| Formula | Symmetry | Case | Method | Result | expt. |
|---|---|---|---|---|---|
| Ba2BiAsO6 | #225 | - | r2SCAN | calculated smallest direct gap 3.039 eV | - |
| Ba3ZnO4 | #167 | - | HSE06 | calculated smallest direct gap 3.493 eV; hole effective mass (harmonic mean over directions) 1.044 m_e | - |
| ordered Mg0.25Hg0.75S0.5Se0.5 | #160 | on the lattice of MgCd3S2Se2 | PBE0 | calculated smallest direct gap 1.121 eV | - |
| Ca3ScNSb2 | #71 | +1% uniaxial strain along [010] | HSEsol | calculated smallest direct gap 0.697 eV | - |
| AlSiO3 | #162 | +1.5% biaxial strain in the (0001) plane, other dimensions held | LDA | calculated smallest direct gap 5.035 eV | - |
| barium hexafluorostannate (BaSnF6) | #225 | +0.8% biaxial strain in the (111) plane | GW (G0W0 from r2SCAN) | calculated smallest direct gap 10.43 eV | - |
| ordered PbMgS0.5Se1.5 | #99 | at 6 GPa | HSE06 | calculated smallest direct gap 1.358 eV | - |
| 36H-silicon carbide | - | +2.25% shear strain between [0001] and [11-20] | HSE06 | calculated smallest direct gap 3.867 eV; strain energy Es 2.815 meV/atom; shear stress τ 3.896 GPa | unstrained SiC (cubic, F-43m): smallest direct gap = 6.0 eV (300 K) |
| ordered AuIn0.25Ga0.25Al0.5S2 | #38 | - | M06-HF | calculated smallest direct gap 6.411 eV; median ħω of optical transitions 11.83 eV | - |
| AuAlSnSe4 | #82 | - | HISS | calculated smallest direct gap 1.964 eV; hole effective mass (harmonic mean over directions) 0.346 m_e; isotropic shear modulus μ (Hill approximation) 18.67 GPa; E_VRH 47.77 GPa; single-crystal elastic constant C11 51.58 GPa; single-crystal elastic constant C12 22.34 GPa | - |
| Ba9Te2SeC9 | #189 | - | SCAN+rVV10 | calculated smallest direct gap 1.102 eV | - |
| C6H12N2S4 | #2 | - | MN15 | calculated smallest direct gap 3.282 eV; median ħω of optical transitions 9.590 eV | - |
| GeF4 | C2/c | +1% biaxial strain in the (010) plane | DD-r2SCANH | calculated smallest direct gap 13.19 eV | - |
| LaAuSe2 | #58 | - | HSE06 | calculated smallest direct gap 2.405 eV | - |
| Na3Ba3Sb2Bi | #189 | +2.4% shear strain between [11-20] and [0001] | r2SCAN | calculated smallest direct gap 1.127 eV | - |
| In2Te2S3 | #12 | - | r2SCANh | calculated smallest direct gap 1.489 eV | - |
| Ag4ScGaB2S8 | #5 | - | HSE03 | calculated smallest direct gap 2.822 eV | - |
| Cs3SO4H | #215 | - | HSE06 | calculated smallest direct gap 4.108 eV; isotropic shear modulus μ (Hill approximation) 10.64 GPa; E_VRH 26.87 GPa; single-crystal elastic constant C11 34.06 GPa; single-crystal elastic constant C12 11.30 GPa; single-crystal elastic constant C44 10.17 GPa | - |
| Hf3PtSe8 | #1 | -1% biaxial strain in the (001) plane | M06-SX | calculated smallest direct gap 1.381 eV | - |
| Sb2AsSe2 | #12 | - | HSE06+D3(BJ) | calculated smallest direct gap 0.485 eV | - |
| Ca3NbN3 | #63 | - | TASK | calculated smallest direct gap 1.290 eV | - |
| cubic perovskite strontium metasilicate | - | -1% biaxial strain in the (001) plane | r2SCAN0 | calculated smallest direct gap 7.168 eV; strain energy Es 2.614 meV/atom; average in-plane stress (σxx + σyy)/2 (tensile > 0) -4.093 GPa | - |
| In2BAl2P5 | I-4m2 | - | GW (G0W0 from r2SCAN) | calculated smallest direct gap 1.539 eV | - |
| rubidium dibromoiodide (RbIBr2) | #166 | on the lattice of KIBr2 | PBE0-1/3+SOC | calculated smallest direct gap 4.308 eV | - |